Calculated properties

Calculations on a Cr dopant on a Si site (Cr_Si) in 3C-carborundum in F4̄3m (lowest-energy configuration for each charge state) with HSE06 (remark: not checked against measurements) yield a (+1/0) level relative to the valence band maximum of 0.14 eV, a pressure coefficient of the (+1/0) charge transition level with respect to the valence band edge of 12 meV/GPa and a pressure coefficient of the (+1/0) transition level relative to the conduction band, as depth below the CBM of -14 meV/GPa. Experiment gives SiC (6H, P63mc) a defect level below the conduction band of 0.54 eV (for Cr, donor).
With DD-RSH-CAM, we obtain for a Mg dopant on a Ga site (Mg_Ga) in beta-gallium sesquioxide (4i lattice site, nearest-neighbour shell of 6 O atoms, mean separation 2.00 Å) (remark: a lower state may be missing; the carriers may be the host's own; a charge may not be stable; the host's gap may be too wide; this method missed its lab check) a (+1/0) level relative to the valence band maximum of 1.40 eV and a (+1/0) level's depth below the conduction band minimum of 4.35 eV.
With HSE06, we obtain for a single H atom adsorbed on a suspended 2H-MoTe₂ monolayer (remark: the same atoms are lower as another defect; such values missed their lab check) a (+1/0) level relative to the valence band maximum of 0.91 eV, a (+1/0) level's depth below the conduction band minimum of 0.66 eV, a (+1/0) charge transition level relative to the vacuum level of -4.31 eV, a (0/−1) level relative to the valence band maximum of 1.35 eV, a (0/−1) level's depth below the conduction band minimum of 0.22 eV and a (0/-1) charge transition level relative to the vacuum level of -3.87 eV.
With r2SCAN, we obtain for Y_i in amorphous Si₄O₅N₂ (ensemble mean over amorphous models, lowest-energy site in each) (remark: not checked against measurements; a learned potential made the glass) a (+3/+1) level relative to the valence band maximum of 0.85 eV.
Calculations on S vacancy filled by CH₃ in a freestanding 2H-MoS₂ monolayer with r2SCAN+rVV10 (remark: the same atoms are lower as another defect; such values missed their lab check) yield a (+1/0) level relative to the valence band maximum of 0.92 eV, a (+1/0) level's depth below the conduction band minimum of 0.85 eV, a (+1/0) charge transition level relative to the vacuum level of -5.24 eV, a (0/−1) level relative to the valence band maximum of 1.86 eV, a (0/−1) level's depth below the conduction band minimum of -0.09 eV and a (0/-1) charge transition level relative to the vacuum level of -4.30 eV.
Calculations on a vacancy on the N sublattice (V_N) in beta-trisilicon tetranitride (N site with Si coordination number 3 and average bond distance 1.74 Å, supercell moment 1 μB for charge 0, 0 μB for charge -1, metastable atomic arrangement for charge 0) with HSE06 yield a (0/−1) level relative to the valence band maximum of 2.96 eV and a (0/−1) level's depth below the conduction band minimum of 2.81 eV.
With r2SCAN+rVV10 + spin-orbit coupling, we obtain for iron interstitial embedded in the layer of an unsupported 2H-WS₂ monolayer (remark: the same atoms are lower as another defect; one charge is never the lowest in HSE06 (negative U); such values missed their lab check) a (+1/0) level relative to the valence band maximum of 0.68 eV, a (+1/0) level's depth below the conduction band minimum of 1.03 eV, a (+1/0) charge transition level relative to the vacuum level of -5.04 eV, a (0/−1) level relative to the valence band maximum of 1.12 eV, a (0/−1) level's depth below the conduction band minimum of 0.59 eV and a (0/-1) charge transition level relative to the vacuum level of -4.60 eV.
With DD-RSH-CAM, we obtain for a Mg dopant on a Zr site (Mg_Zr) in m-zirconium(IV) oxide a (0/−2) level relative to the valence band maximum of 2.06 eV and a (0/−2) level's depth below the conduction band minimum of 4.23 eV.
With HSE06, we obtain for C on O's site in α-quartz SiO2 in P3221 (net spin 1 μB at charge -1 and 0 μB at charge -2) a (−1/−2) level relative to the valence band maximum of 5.67 eV and a (−1/−2) level's depth below the conduction band minimum of 2.16 eV.
With r2SCAN+rVV10, we obtain for an adatom of In on free-standing monolayer InSe (remark: a shallow level, mostly set by the cell's size; depends on the cell's size; such values missed their lab check) a (+1/0) level relative to the valence band maximum of 1.71 eV, a (+1/0) level's depth below the conduction band minimum of 0.36 eV and a (+1/0) charge transition level relative to the vacuum level of -4.55 eV.
Calculations on a complex of a C dopant on an O site and a Mg dopant on a Hf site (C_O–Mg_Hf) in monoclinic hafnium(IV) oxide (lowest-energy configuration for each charge state) with r2SCAN (remark: not checked against measurements) yield a (+2/+1) level relative to the valence band maximum of 2.60 eV, a pressure coefficient of the (+2/+1) charge transition level with respect to the valence band edge of -10 meV/GPa and a pressure coefficient of the (+2/+1) transition level relative to the conduction band, as depth below the CBM of 15 meV/GPa.
With DD-r2SCAN, we obtain for Ru on Al's site in α-Al2O3 in R-3c (net spin 1 μB at charge 0 and 0 μB at charge -1) a (0/−1) level relative to the valence band maximum of 5.37 eV and a (0/−1) level's depth below the conduction band minimum of 4.78 eV.
Calculations on monolayer 1T-HfSe₂ (free-standing) containing OH_Se with dielectric-dependent range-separated hybrid r2SCAN (remark: depends on the cell's size; one charge is never the lowest in HSE06 (negative U); such values missed their lab check) yield a (0/−1) level relative to the valence band maximum of 1.27 eV, a (0/−1) level's depth below the conduction band minimum of 0.78 eV and a (0/-1) charge transition level relative to the vacuum level of -5.22 eV.
With rev-vdW-DF2, we obtain for a free-standing 2H-MoSe₂ monolayer containing Mo_Se next to V_Se in the opposite Se sublayer (remark: such values missed their lab check) a (+1/0) level relative to the valence band maximum of 0.13 eV, a (+1/0) level's depth below the conduction band minimum of 1.37 eV, a (+1/0) charge transition level relative to the vacuum level of -5.41 eV, a (0/−1) level relative to the valence band maximum of 1.37 eV, a (0/−1) level's depth below the conduction band minimum of 0.12 eV and a (0/-1) charge transition level relative to the vacuum level of -4.16 eV.
Calculations on a Cl dopant on an O site (Cl_O) in rutile titanium(IV) oxide in P4₂/mnm with HSE06 (remark: the host's gap is unsure; this method missed its lab check) yield a (+1/0) level relative to the valence band maximum of 3.22 eV and a (+1/0) level's depth below the conduction band minimum of 0.19 eV.
With DD-r2SCAN, we obtain for a complex of a N dopant on an O site and a vacancy on the O sublattice (N_O–V_O) in wurtzite zinc monoxide in P6₃mc (lowest-energy configuration for each charge state) (remark: its two charges lie on unlike sites or axes; not checked against measurements) a (+1/−1) level relative to the valence band maximum of 2.53 eV, a pressure coefficient of the (+1/-1) charge transition level with respect to the valence band edge of -61 meV/GPa and a pressure coefficient of the (+1/-1) transition level relative to the conduction band, as depth below the CBM of 76 meV/GPa.
Calculations on interstitial oxygen in amorphous InGaZnO₄ quenched at 3 K/ps (site forming a peroxide in charge state 0, one O bonded to Ga (1.98 Å) and In (2.13 Å), the other to Zn (2.01 Å) and In (2.23 Å)) with HSE06 (remark: a learned potential made the glass; not checked against measurements, and a related check on crystals missed; one site in one model) yield a (0/−2) level relative to the valence band maximum of 1.67 eV.
Calculations on an Al interstitial (Alᵢ) in tritantalum pentanitride in Cmcm with HSE06 + a hydrogenic model with r2SCAN's band mass (remark: a lower state may be missing; this method missed its lab check) yield a (+3/+2) level relative to the valence band maximum of 2.24 eV, a (+3/+2) level's depth below the conduction band minimum of 0.03 eV, a (+2/+1) level relative to the valence band maximum of 2.26 eV, a (+2/+1) level's depth below the conduction band minimum of 0.01 eV, a (+1/0) level relative to the valence band maximum of 2.27 eV and a (+1/0) level's depth below the conduction band minimum of 0.00 eV.
Calculations on a B interstitial (Bᵢ) in diamond cubic elemental silicon in Fd3̄m with DD-RSH-CAM (remark: a lower state may be missing; the guest may have taken a host atom's site; this method missed its lab check) yield a (+1/−1) level relative to the valence band maximum of 0.92 eV and a (+1/−1) level's depth below the conduction band minimum of 0.16 eV.
Calculations on an Ir interstitial (Irᵢ) in wurtzite gallium mononitride (total magnetic moment 0 μB for q = +3 and 1 μB for q = +2, metastable configuration at q = +2) with HISS (remark: one charge is never the lowest (negative U); this method missed its lab check) yield a (+3/+2) level relative to the valence band maximum of 2.02 eV and a (+3/+2) level's depth below the conduction band minimum of 2.04 eV.
With DD-r2SCAN, we obtain for a complex of an Al dopant on a Zr site and a vacancy on the O sublattice (Al_Zr–V_O) in hafnium zirconate in Pc (ordered alloy, lowest-energy configuration for each charge state) (remark: not checked against measurements) a (0/−1) level relative to the valence band maximum of 4.81 eV, a pressure coefficient of the (0/-1) charge transition level with respect to the valence band edge of 7 meV/GPa and a pressure coefficient of the (0/-1) transition level relative to the conduction band, as depth below the CBM of 7 meV/GPa.
Calculations on h-BN (monolayer, free-standing), defect: Ge_N with HSE06 (remark: such values missed their lab check) yield a (+1/0) level relative to the valence band maximum of 0.78 eV, a (+1/0) charge transition level relative to the vacuum level of -5.79 eV, a (0/−1) level relative to the valence band maximum of 3.23 eV and a (0/-1) charge transition level relative to the vacuum level of -3.33 eV.
Calculations on a native F interstitial (Fᵢ) in fluorite calcium difluoride (lowest-energy configuration for each charge state) with DD-r2SCAN (remark: not checked against measurements) yield a (0/−1) level relative to the valence band maximum of 4.17 eV, a pressure coefficient of the (0/-1) charge transition level with respect to the valence band edge of 13 meV/GPa and a pressure coefficient of the (0/-1) transition level relative to the conduction band, as depth below the CBM of 58 meV/GPa.
Calculations on a Na dopant on a B site (Na_B) in zincblende boron monophosphide in F4̄3m with HSE06 (remark: a charge may not be stable) yield a (+2/+1) level relative to the valence band maximum of 0.05 eV, a (+2/+1) level's depth below the conduction band minimum of 1.91 eV, a (−1/−2) level relative to the valence band maximum of 1.78 eV and a (−1/−2) level's depth below the conduction band minimum of 0.18 eV.
Calculations on substitutional Nb (Nb_C) in cubic diamond (carbon) (lowest-energy configuration for each charge state) with r2SCAN yield a (+1/0) level relative to the valence band maximum of 1.93 eV, a pressure coefficient of the (+1/0) charge transition level with respect to the valence band edge of 4 meV/GPa and a pressure coefficient of the (+1/0) transition level relative to the conduction band, as depth below the CBM of 1 meV/GPa.
With r2SCAN with HSE06 band edges + a hydrogenic model with r2SCAN's band mass, we obtain for a S dopant on a Si site (S_Si) in FeSi-type ruthenium monosilicide in P2₁3 (remark: an unsure finite-size correction; spin-orbit coupling matters here, and is left out; a level near a band edge may be too shallow; this method missed its lab check) a (+2/+1) level relative to the valence band maximum of 0.70 eV, a (+2/+1) level's depth below the conduction band minimum of 0.05 eV, a (+1/0) level relative to the valence band maximum of 0.73 eV and a (+1/0) level's depth below the conduction band minimum of 0.01 eV.
Calculations on a Si interstitial (Siᵢ) in cubic yttrium sesquioxide with G0W0 from r2SCAN + r2SCAN relaxation energies (remark: a lower state may be missing; a charge may not be stable; the host's gap may be too narrow; not converged with the cell's size; not checked against measurements) yield a (−1/−2) level relative to the valence band maximum of 5.11 eV.
Calculations on a Pt dopant on a W site (Pt_W) in 2H-tungsten(IV) selenide with G0W0 from r2SCAN + r2SCAN+rVV10 relaxation energies (remark: spin-orbit coupling matters here, and is left out; not converged with the cell's size; less sure for a partly filled d or f shell; not checked against measurements) yield a (+1/0) level relative to the valence band maximum of 0.28 eV.
Calculations on a complex of a N dopant on a P site and a vacancy on the P sublattice (N_P–V_P) in cubic gallium monophosphide (lowest-energy configuration for each charge state) with HSE06 (remark: not checked against measurements) yield a (+1/−1) level relative to the valence band maximum of 1.12 eV, a pressure coefficient of the (+1/-1) charge transition level with respect to the valence band edge of -42 meV/GPa and a pressure coefficient of the (+1/-1) transition level relative to the conduction band, as depth below the CBM of 22 meV/GPa.
Calculations on Ru_i in amorphous Nb₂O₅ (ensemble mean over amorphous models, lowest-energy site in each) with r2SCAN+rVV10 on r2SCAN geometries (remark: not checked against measurements; a learned potential made the glass; charge or spin leaves the guest in some cells) yield a (+1/0) level relative to the valence band maximum of 2.67 eV.
Calculations on O_i defect in amorphous In-Ga-Zn oxide, cation ratio In:Ga:Zn = 4:1:1 (site that at defect charge 0 hosts a peroxo group, with three O–In bonds of 2.22, 2.30 and 2.30 Å from one O and two of 2.16 and 2.17 Å from the other) with HSE06 (remark: a learned potential made the glass; not checked against measurements, and a related check on crystals missed; one site in one model; includes a lasting rearrangement of the glass) yield a (0/−2) level relative to the valence band maximum of 1.54 eV.
With r2SCAN with HSE06 band edges, we obtain for a Re dopant on a Ge site (Re_Ge) in GeSi₃ in P4̄m2 (ordered phase of the alloy) (remark: spin-orbit coupling matters here, and is left out; less sure for a partly filled d or f shell; this method missed its lab check) a (0/−1) level relative to the valence band maximum of 0.34 eV and a (0/−1) level's depth below the conduction band minimum of 0.59 eV.